DFT results

hydrogenated amorphous silicon nitride (SiN:H) with 20% H (modelled as Si44N62H26), reaction Si-N + H2 → Si-H + H-N of one molecule with one Si-N bond, at one 1.71 Å bond picked as typical, with the attacked Si bonded to 4 N, and the leaving N to 3 Si at angles of 111° and 131° to the bond, in the product; r2SCAN+rVV10 (remark: the glass is a bond-switching model; the attacked bond doesn't fully break); d(Si–N) between the attacked and leaving atoms: 1.93 Å; Si–H distance (attacked atom to the molecule's attacking atom): 1.50 Å; r(attacking H···transferred H): 2.26 Å; separation between the departing nitrogen and the hydrogen being transferred: 1.04 Å